Simulation summary

CaLaBi₆ (P4/mmm) by HSE (remark: doubtful) => density of states within about 0.4 eV of the Fermi energy 0.519 states/eV per atom
MgS₂ (Pa3̄), (110) surface, 8.6 Å film by HSE => E_vac − E_CBM 3.00 eV
CrPt₆Sb (P4/mmm), neutral Cr antisite on the Sb site (Cr_Sb), 32-atom cell by GGA-PBEsol => mean outward relaxation of the nearest neighbours around the defect -0.050 Å, largest atomic shift in the host crystal 0.055 Å
CsRbHg3Sn2S8 (P1) by optB88-vdW (remark: doubtful) => harmonic average of the effective mass of holes over crystal directions 1.371 m_e
CuTi₂O₅ (C2/c), neutral vacant O site (Va_O) (4-fold site), 32-atom cell by HSE (remark: doubtful: a hybrid seldom loses a moment, so this one has probably kept a false state from its start) => theoretical largest energy gap near the Fermi level 0.654 eV, theoretical electronic gap between occupied and empty levels 0.654 eV, total spin moment per cell 0.000 μ_B, maximum atom-resolved spin moment 0.753 μ_B
ErCu₂Si₂ (I4/mmm), (100) surface, 7.8 Å film by GGA-PBEsol => total magnetic moment per atom 0.52 μB/atom
Ca₃SiN₃ (R3̄) by GGA-PBEsol => elastic constant C33 141.8 GPa, elastic constant C44 61.24 GPa, maximum zone-centre vibrational frequency of the computational cell 718.5 cm^-1, ν (Hill average) 0.230, aggregate compressional wave velocity V_P 7.544 km s⁻¹, transverse sound velocity v_t of the polycrystalline aggregate 4.466 km s⁻¹
HgAl₂Te₂Se₂ (P1) by r²SCAN => ΔE_f -0.64 eV atom⁻¹
ScMnCo₂C (P2/m), Ga incorporated on the Co sublattice (Ga_Co), 1 in 12 by PBEsol+DMFT => largest long-lived d-shell local moment in the paramagnetic state 1.393 μ_B, largest instantaneous d-electron local moment 2.260 μ_B
Cu2ZnO3 (Pmmn), (100) surface, 3.9 Å film by vdW-DF3-opt2 => E_vac − E_CBM 5.56 eV
TiRhCu4 (F-43m), neutral Ti-on-Rh antisite, 24-atom cell by GGA-PBEsol => density of states within about 0.4 eV of the Fermi energy 0.802 states/eV per atom
beta-Nb₂C (P3̄1m), Hf incorporated on the Nb sublattice (Hf_Nb), 1 in 18 by r²SCAN => substitution energy E_sub 0.01 eV
Zn₃Al₂Sn₃N₈ (P4̄), neutral vacant Sn site (Va_Sn) (site 2 of 2), 32-atom cell, from the pure elements by GGA-PBEsol (remark: doubtful) => defect formation energy 6.79 eV
VCl₃ (P3̄1m), 2D sheet, 2 layers by rVV10 => WF 6.09 eV
HfNiSi₃ (Cmmm), (100) surface, 3.9 Å film by HSE => theoretical bandgap 0.00 eV
TiNb₂CN₂ (I4/mmm), (110) surface, 8.7 Å film by HSE => theoretical bandgap 0.00 eV
LaVO₄ (I4₁/a), (001) surface, 8.9 Å film by HISS (remark: doubtful: it includes the strain energy of another functional's geometry) => E_surf 0.70 J/m²
BeCdGe₂As₄ (I4̄), Sb incorporated on the Ge sublattice (Sb_Ge) (site 1 of 2), 1 in 10 by HSE => theoretical largest energy gap near the Fermi level 0.639 eV, theoretical electronic gap between occupied and empty levels 0.000 eV
SrO₃ (Aea2), (100) surface, 14.7 Å film by mBEEF => valence band maximum below the vacuum level 4.45 eV
ordered In₀.₂₅Ga₀.₇₅Se, 2D sheet by HSE (remark: doubtful) => valence band maximum below the vacuum level 6.41 eV
Cs2Ca2PAs (P4mm), Ag substituting for Ca, 1 in 8 by r²SCAN+D4 => total spin moment per cell 0.999 μ_B, maximum atom-resolved spin moment 0.131 μ_B
Sc₃ZnAl₃Ge₂ (P6̄2m) by HSE => theoretical bandgap 0.00 eV
Hf₂Pd₂Au (Cmcm), (110) surface, 9.3 Å film by r²SCAN => E_surf 1.85 J/m²
RbCuC2 (P4/mmm) by HSE => ΔE_f 0.24 eV atom⁻¹